Calculated properties

## c-In2O3, Be-on-In substitution (BeIn), C2-symmetric In site, charge +3, Be relaxed off the site
DFT (PBEsol) results
Be–O distance (4th nearest O among the neighbors of Be and of its original site): 1.80 Å
Be–O stretching force constant for the 4th nearest O among the neighbors of Be and of its initial site: 2.3 eV/Å²
Be–O distance (5th nearest O among the neighbors of Be and of its original site): 2.67 Å
Be–O stretching force constant for the 5th nearest O among the neighbors of Be and of its initial site: 0.4 eV/Å²
Be–O distance (6th nearest O among the neighbors of Be and of its original site): 2.69 Å
Be–O stretching force constant for the 6th nearest O among the neighbors of Be and of its initial site: 0.5 eV/Å²